With DFT (r2SCAN), we obtain for ε-indium sulfide an absolute value of eQV_zz/h at the sulfur nucleus of 9.16 MHz and a highest ν_NQR(S) of 4.91 MHz.
With DFT (r2SCAN), we obtain for SrCaCd2O4 (space group Cmmm) a volume of 14.2 Å^3/atom.